Simulation summary

clean Cu(111), surface Cu atom (bonded to 9 Cu, and to In of the adsorbate; level with the adsorbate-free surface's top heavy atom; one of 2 alike) beside reacted InI3 (split into In (on Cu) and 3 × I (on Cu)), coverage 1.14 per nm² / RPBE ΔSCF on r2SCAN+rVV10 geometries (remark: its lab check passed, but had no case like this; other products may be lower) / Cu 2p3/2 core-level binding energy relative to E$_F$ (calibrated against one experimental peak): 932.81 eV / Cu 2p3/2 binding energy shift relative to the substrate peak: 0.00 eV